DFT results

Q: What does rev-vdW-DF2//r2SCAN+rVV10 give for the reaction O-H* + BCl3 → O-BCl2* + HCl (first ligand exchange) on low-cristobalite SiO2(101) with 4.9 single silanol groups per square nanometre (1.63 nm² slab cell) (remark: r2SCAN+rVV10 missed its lab check on barriers; a lower path may exist; other bonds change too)?
A: The surface reaction barrier from the adsorbed reactant, E_act is 0.35 eV and the overall activation energy, largest rise from any state to a later one, with desorption included is 0.40 eV.

Q: What does RPBE//r2SCAN+rVV10 give for the etch step (*Ge)GeF3 → *GeF + GeF2(g) (GeF2 leaving; once the site has reacted with 2 HF) on (2×1) Ge(100) with one hydrogen atom chemisorbed on each atom of the surface dimers (periodic slab with a lateral area of 1.28 nm²) (remark: r2SCAN+rVV10 missed its lab check on barriers)?
A: The energy barrier is 0.70 eV and the overall activation energy (maximum energy rise from any state to any later state, desorption included) is 0.70 eV.